Calculated properties

SrCaScAgTe<sub>4</sub> [P2/m]
functional: DFT (PBEsol)
arithmetic mean of the Voigt and Reuss shear moduli: 21.18 GPa
modulus of elasticity (Hill average): 55.33 GPa
highest Γ-point phonon frequency of the simulation cell: 226.7 cm-1
Poisson's ratio (Voigt–Reuss–Hill average): 0.306
speed of sound (longitudinal, polycrystalline): 3.683 km/s
v<sub>t</sub> (polycrystal): 1.947 km/s

ordered Fe<sub>3</sub>Ga<sub>0.5</sub>Al<sub>0.5</sub> [P4/mmm]
functional: MACE-MPA-0 (machine-learned potential)
arithmetic mean of the Voigt and Reuss shear moduli: 45.60 GPa
modulus of elasticity (Hill average): 124.3 GPa
elastic tensor component C<sub>11</sub>: 165.1 GPa
elastic tensor component C<sub>12</sub>: 150.8 GPa
elastic tensor component C<sub>13</sub>: 140.2 GPa
elastic tensor component C<sub>33</sub>: 170.2 GPa

Pd4AuSn [C2/m]
functional: PET-OMAD-S (machine-learned potential)
arithmetic mean of the Voigt and Reuss shear moduli: 47.04 GPa
modulus of elasticity (Hill average): 129.2 GPa
Poisson's ratio (Voigt–Reuss–Hill average): 0.374
speed of sound (longitudinal, polycrystalline): 4.223 km/s
v<sub>t</sub> (polycrystal): 1.895 km/s
Debye temperature Θ<sub>D</sub> from the average sound velocity: 254.4 K

LiLaAg<sub>2</sub>P<sub>2</sub> [P-3m1]
functional: DFT (PBEsol)
arithmetic mean of the Voigt and Reuss shear moduli: 37.65 GPa
modulus of elasticity (Hill average): 98.87 GPa
elastic tensor component C<sub>11</sub>: 185.3 GPa
elastic tensor component C<sub>12</sub>: 60.06 GPa
elastic tensor component C<sub>13</sub>: 43.92 GPa
elastic tensor component C<sub>33</sub>: 138.2 GPa

HfPtS<sub>3</sub>Se [Pm]
functional: PET-OMAD-S+D3(BJ) (machine-learned potential)
remark: doubtful: it relaxed to a cell whose proportions differ from the given one's by over 8%
arithmetic mean of the Voigt and Reuss shear moduli: 30.07 GPa
modulus of elasticity (Hill average): 76.14 GPa
Poisson's ratio (Voigt–Reuss–Hill average): 0.266

ZrPdGe [Pnma]
functional: DFT (r2SCAN)
arithmetic mean of the Voigt and Reuss shear moduli: 83.76 GPa
modulus of elasticity (Hill average): 214.0 GPa
Poisson's ratio (Voigt–Reuss–Hill average): 0.278
speed of sound (longitudinal, polycrystalline): 5.582 km/s
v<sub>t</sub> (polycrystal): 3.097 km/s
Debye temperature Θ<sub>D</sub> from the average sound velocity: 398.4 K

BaLaCuS<sub>3</sub> [P2<sub>1</sub>/m]
functional: MACE-MPA-0 (machine-learned potential)
arithmetic mean of the Voigt and Reuss shear moduli: 24.03 GPa
modulus of elasticity (Hill average): 61.53 GPa
Poisson's ratio (Voigt–Reuss–Hill average): 0.280
speed of sound (longitudinal, polycrystalline): 4.185 km/s
v<sub>t</sub> (polycrystal): 2.312 km/s
Debye temperature Θ<sub>D</sub> from the average sound velocity: 256.2 K

Si4CGe3 [Cm]
functional: MACE-MPA-0 (machine-learned potential)
arithmetic mean of the Voigt and Reuss shear moduli: 39.36 GPa
modulus of elasticity (Hill average): 101.4 GPa
Poisson's ratio (Voigt–Reuss–Hill average): 0.288
empirical-model Hv: 5.944 GPa
speed of sound (longitudinal, polycrystalline): 5.852 km/s
v<sub>t</sub> (polycrystal): 3.194 km/s

TiNiAl<sub>6</sub> [C2/m]
functional: PET-OMat-S (machine-learned potential)
arithmetic mean of the Voigt and Reuss shear moduli: 49.30 GPa
modulus of elasticity (Hill average): 127.8 GPa
Poisson's ratio (Voigt–Reuss–Hill average): 0.296
speed of sound (longitudinal, polycrystalline): 6.777 km/s
v<sub>t</sub> (polycrystal): 3.648 km/s
Debye temperature Θ<sub>D</sub> from the average sound velocity: 491.2 K

Cd<sub>6</sub>Se<sub>4</sub>TeS [C222]
functional: PET-OMat-S (machine-learned potential)
arithmetic mean of the Voigt and Reuss shear moduli: 14.79 GPa
modulus of elasticity (Hill average): 39.91 GPa
highest Γ-point phonon frequency of the simulation cell: 243.0 cm-1
mixing energy relative to Cd<sub>3</sub>Se<sub>2</sub>Te and Cd<sub>3</sub>Se<sub>2</sub>S in the I-4m2 structure: 1.842 meV atom⁻¹
Poisson's ratio (Voigt–Reuss–Hill average): 0.349
speed of sound (longitudinal, polycrystalline): 3.485 km/s

Pd<sub>2</sub>Si [P-62m]
functional: DFT (PBEsol)
remark: doubtful
arithmetic mean of the Voigt and Reuss shear moduli: 61.80 GPa
Poisson's ratio (Voigt–Reuss–Hill average): 0.363
speed of sound (longitudinal, polycrystalline): 5.461 km/s
v<sub>t</sub> (polycrystal): 2.535 km/s
Debye temperature Θ<sub>D</sub> from the average sound velocity: 353.8 K
measured: Debye temperature = 337 K (calorimetric, low-temperature specific heat)

In<sub>5</sub>AlAsP<sub>3</sub>Sb<sub>2</sub> [Pm]
functional: PET-OMAD-S (machine-learned potential)
arithmetic mean of the Voigt and Reuss shear moduli: 24.64 GPa
modulus of elasticity (Hill average): 64.33 GPa
highest Γ-point phonon frequency of the simulation cell: 407.1 cm-1
mixing energy relative to In<sub>5</sub>AlP<sub>4</sub>Sb<sub>2</sub> and In<sub>5</sub>AlAs<sub>4</sub>Sb<sub>2</sub> in the Pm structure: -0.671 meV atom⁻¹
Poisson's ratio (Voigt–Reuss–Hill average): 0.305
empirical-model Hv: 3.721 GPa

LaIrGe [P2<sub>1</sub>3]
functional: PET-MAD-S 1.6 (machine-learned potential)
arithmetic mean of the Voigt and Reuss shear moduli: 17.11 GPa
modulus of elasticity (Hill average): 48.38 GPa
elastic tensor component C<sub>11</sub>: 111.8 GPa
elastic tensor component C<sub>12</sub>: 84.10 GPa
elastic tensor component C<sub>44</sub>: 19.73 GPa
Poisson's ratio (Voigt–Reuss–Hill average): 0.414

Sr2Zn3O5 [Immm]
functional: MACE-MPA-0 (machine-learned potential)
arithmetic mean of the Voigt and Reuss shear moduli: 51.95 GPa
modulus of elasticity (Hill average): 133.9 GPa
Poisson's ratio (Voigt–Reuss–Hill average): 0.289
speed of sound (longitudinal, polycrystalline): 5.588 km/s
v<sub>t</sub> (polycrystal): 3.045 km/s
Debye temperature Θ<sub>D</sub> from the average sound velocity: 426.0 K

WMn2Si [Cmmm]
functional: DFT (PBEsol)
arithmetic mean of the Voigt and Reuss shear moduli: 146.8 GPa
modulus of elasticity (Hill average): 376.8 GPa
Poisson's ratio (Voigt–Reuss–Hill average): 0.284
speed of sound (longitudinal, polycrystalline): 6.562 km/s
v<sub>t</sub> (polycrystal): 3.606 km/s
Debye temperature Θ<sub>D</sub> from the average sound velocity: 525.1 K

ordered In<sub>0.8</sub>Al<sub>0.1</sub>Ga<sub>0.1</sub>P<sub>0.4</sub>Sb<sub>0.6</sub> [C2]
functional: MACE-MPA-0 (machine-learned potential)
arithmetic mean of the Voigt and Reuss shear moduli: 21.41 GPa
modulus of elasticity (Hill average): 56.37 GPa
highest Γ-point phonon frequency of the simulation cell: 332.8 cm-1
mixing energy relative to In<sub>4</sub>AlP<sub>2</sub>Sb<sub>3</sub> and In<sub>4</sub>GaP<sub>2</sub>Sb<sub>3</sub> in the Imm2 structure: -0.608 meV atom⁻¹
Poisson's ratio (Voigt–Reuss–Hill average): 0.317
empirical-model Hv: 3.232 GPa

ordered LaAs<sub>0.8</sub>Sb<sub>0.2</sub> [C2/m]
functional: MACE-MPA-0 (machine-learned potential)
arithmetic mean of the Voigt and Reuss shear moduli: 39.52 GPa
modulus of elasticity (Hill average): 96.84 GPa
highest Γ-point phonon frequency of the simulation cell: 155.8 cm-1
Poisson's ratio (Voigt–Reuss–Hill average): 0.225
speed of sound (longitudinal, polycrystalline): 4.308 km/s
v<sub>t</sub> (polycrystal): 2.566 km/s

RhCo2Ni [P3m1]
functional: SevenNet-0 (machine-learned potential)
arithmetic mean of the Voigt and Reuss shear moduli: 58.13 GPa
modulus of elasticity (Hill average): 160.3 GPa
elastic tensor component C<sub>11</sub>: 326.2 GPa
elastic tensor component C<sub>12</sub>: 214.0 GPa
elastic tensor component C<sub>13</sub>: 137.5 GPa
elastic tensor component C<sub>33</sub>: 350.9 GPa

BaCaCoNaN [Imma]
functional: SevenNet-0 (machine-learned potential)
arithmetic mean of the Voigt and Reuss shear moduli: 18.41 GPa
modulus of elasticity (Hill average): 48.05 GPa
highest Γ-point phonon frequency of the simulation cell: 755.7 cm-1
Poisson's ratio (Voigt–Reuss–Hill average): 0.305
speed of sound (longitudinal, polycrystalline): 4.087 km/s
v<sub>t</sub> (polycrystal): 2.166 km/s

Nb<sub>5</sub>Ir<sub>4</sub>Rh [P4/mmm]
functional: PET-MAD-S 1.6 (machine-learned potential)
arithmetic mean of the Voigt and Reuss shear moduli: 74.06 GPa
modulus of elasticity (Hill average): 200.5 GPa
elastic tensor component C<sub>11</sub>: 338.6 GPa
elastic tensor component C<sub>12</sub>: 189.0 GPa
elastic tensor component C<sub>13</sub>: 147.0 GPa
elastic tensor component C<sub>33</sub>: 415.4 GPa

Co<sub>4</sub>Ga [I4/m]
functional: MACE-MPA-0 (machine-learned potential)
arithmetic mean of the Voigt and Reuss shear moduli: 69.89 GPa
modulus of elasticity (Hill average): 184.6 GPa
elastic tensor component C<sub>11</sub>: 247.1 GPa
elastic tensor component C<sub>12</sub>: 122.3 GPa
elastic tensor component C<sub>13</sub>: 141.2 GPa
elastic tensor component C<sub>33</sub>: 240.9 GPa

V<sub>2</sub>WSi<sub>6</sub> [C222]
functional: MACE-MPA-0 (machine-learned potential)
arithmetic mean of the Voigt and Reuss shear moduli: 166.4 GPa
modulus of elasticity (Hill average): 410.3 GPa
Poisson's ratio (Voigt–Reuss–Hill average): 0.233
speed of sound (longitudinal, polycrystalline): 8.575 km/s
v<sub>t</sub> (polycrystal): 5.062 km/s
Debye temperature Θ<sub>D</sub> from the average sound velocity: 711.9 K

CdSiPAs [I2<sub>1</sub>2<sub>1</sub>2<sub>1</sub>]
functional: PET-OMat-S+D3(BJ) (machine-learned potential)
arithmetic mean of the Voigt and Reuss shear moduli: 35.72 GPa
modulus of elasticity (Hill average): 92.11 GPa
Poisson's ratio (Voigt–Reuss–Hill average): 0.289
speed of sound (longitudinal, polycrystalline): 5.124 km/s
v<sub>t</sub> (polycrystal): 2.790 km/s
Debye temperature Θ<sub>D</sub> from the average sound velocity: 329.2 K

LaSc3O6 [R3]
functional: DFT (PBEsol)
arithmetic mean of the Voigt and Reuss shear moduli: 71.22 GPa
modulus of elasticity (Hill average): 185.9 GPa
highest Γ-point phonon frequency of the simulation cell: 658.9 cm-1
mixing energy relative to La<sub>2</sub>O<sub>3</sub> and Sc<sub>2</sub>O<sub>3</sub> in the R-3c structure: -2.466 meV atom⁻¹
Poisson's ratio (Voigt–Reuss–Hill average): 0.305
speed of sound (longitudinal, polycrystalline): 7.189 km/s